Calculated properties

1. rhombohedral Sr2CuGa(11-20) surface [R3m, #160], 4.3 Å thick layer: HSE DOS near EF (about ±0.2 eV) 0.836 states/eV per atom
2. tetragonal IrPd8(001) surface [I4/mmm, #139], 5.8 Å thick layer: r²SCAN DOS near EF (about ±0.2 eV) 1.952 states/eV per atom
3. orthorhombic Y2IrSi(010) surface [Amm2, #38], 8.3 Å thick layer: HSE DOS near EF (about ±0.2 eV) 0.538 states/eV per atom
4. tetragonal V5Se4(101) surface [I4/m, #87], 9.2 Å thick layer: r²SCAN+SOC (remark: doubtful: the cells may differ in a second way, such as a distortion that only some of them made, so their differences needn't come from the stated change) DOS near EF (about ±0.2 eV) 0.675 states/eV per atom
5. orthorhombic La3Pt2NiZnSn2 [Amm2, #38]: HSEsol DOS near EF (about ±0.2 eV) 0.521 states/eV per atom
6. tetragonal La2PdGa10(101) surface [I4/mmm, #139], 4.3 Å thick layer: GGA-PBEsol DOS near EF (about ±0.2 eV) 0.450 states/eV per atom
7. rhombohedral HfPd4Al3(11-20) surface [R-3m, #166], 4.4 Å thick layer: r²SCAN DOS near EF (about ±0.2 eV) 0.567 states/eV per atom
8. tetragonal Ti2TaMn(110) surface [P4/mmm, #123], 16.8 Å thick layer: r²SCAN DOS near EF (about ±0.2 eV) 0.897 states/eV per atom
9. monoclinic Rh3Cu7(110) surface [C2/m, #12], 3.5 Å thick layer: r²SCAN+D3(BJ)-ATM DOS near EF (about ±0.2 eV) 1.166 states/eV per atom
10. hexagonal AuGa(11-20) surface [P63/mmc, #194], 5.8 Å thick layer: HSE DOS near EF (about ±0.2 eV) 0.377 states/eV per atom
11. ZrCo6Si6 [P6/mmm], (10-11) surface, 7.3 Å film: GGA-PBEsol DOS near EF (about ±0.2 eV) 0.759 states/eV per atom
12. monoclinic Hf2PtGe2(010) surface [C2/m, #12], 8.1 Å thick layer: HSE DOS near EF (about ±0.2 eV) 0.491 states/eV per atom
13. cubic Ti3Zn2O(001) surface [P4132, #213], 5.1 Å thick layer: HISS DOS near EF (about ±0.2 eV) 0.385 states/eV per atom
14. 1T-PdSe2 [P-3m1]: BEEF-vdW DOS near EF (about ±0.2 eV) 0.408 states/eV per atom, ⟨vF⟩ 5.410 10⁵ m/s
15. Pd2AgGa, (110) film, about 8 Å thick, with Cu for the outermost Ag: HSE (remark: doubtful) DOS near EF (about ±0.2 eV) 0.223 states/eV per atom
16. IrNi3B2, thin (100)-oriented layer, ~11 Å thick ({111} of the parent cubic lattice), outermost Ir replaced by Pd: GGA-PBEsol DOS near EF (about ±0.2 eV) 0.417 states/eV per atom
17. Sc3ZnAl2 [P4/mmm], (110) surface, 7.0 Å film: r²SCAN+rVV10 (remark: doubtful) DOS near EF (about ±0.2 eV) 0.802 states/eV per atom
18. FeNi5 [Cmmm], (010) surface, 5.2 Å film: r²SCAN (remark: doubtful) DOS near EF (about ±0.2 eV) 0.865 states/eV per atom, spin polarisation of the electronic states near the Fermi level -71.46 %
19. tetragonal Pd2Au2Al(101) surface [I4/mmm, #139], 8.6 Å thick layer: GGA-PBEsol DOS near EF (about ±0.2 eV) 0.361 states/eV per atom
20. tetragonal SrAu2Zn2 [P4/nmm, #129]: DFT-LDA (remark: doubtful: the k-mesh, or the interpolation on it, may be too coarse) DOS near EF (about ±0.2 eV) 0.448 states/eV per atom
21. hexagonal HfRhGe(10-10) surface [P-62m, #189], 11.3 Å thick layer: r²SCAN DOS near EF (about ±0.2 eV) 0.638 states/eV per atom
22. hexagonal Sc2SbSe(11-20) surface [P-6m2, #187], 7.9 Å thick layer: HSE DOS near EF (about ±0.2 eV) 0.520 states/eV per atom
23. RhIn2, thin (10-10)-oriented layer, thickness ~13 Å, Mg replacing the outermost In atoms: HSE12s DOS near EF (about ±0.2 eV) 0.327 states/eV per atom
24. monoclinic Pt4CuSn [C2/m, #12]: r²SCAN+D3(BJ) DOS near EF (about ±0.2 eV) 0.462 states/eV per atom